Simulation summary

Task: estimate the DFT-PBEsol result for Fe_{Cr} in francium chromium selenide (Fr2CrSe2) [Ibam] (1 in 6).
Answer: energy of substitution 0.38 eV

Task: estimate the PBEsol+DMFT result for hafnium nickel germanide (Hf8Ni3Ge) [P422].
Answer: largest local d moment surviving at long times in the paramagnet 0.065 μB, largest instantaneous d-shell magnetic moment 1.058 μB and quasiparticle mass enhancement factor m*/mb 1.039